Calculated properties

compound & system & theory & remark & reactive adsorption energy relative to the gas-phase molecule (negative = exothermic) [eV] \\
\hline
InMe3 adsorbed on bare Si(100), with buckled dimers (p(2×2)) & coverage 0.85 per nm², reacted: split into InCH3 (on Si) and 2 × CH3 (on Si), 2 In-C bonds opened & ωB97M-V//r2SCAN+rVV10 & the same calculation in r2SCAN+rVV10 missed its lab check; other products may be lower & -5.01 \\
AlMe3 adsorbed on α-cristobalite SiO2(101) with 4.9 Cl per nm² & coverage 0.61 per nm², reacted: split into AlC2H6Cl (with Cl from the surface, unbound) and CH3 (on Si), 1 Al-C bond opened & r2SCAN+rVV10 & not checked against measurements; counts from the monomer, though the vapour can be largely dimers; other products may be lower & -1.48 \\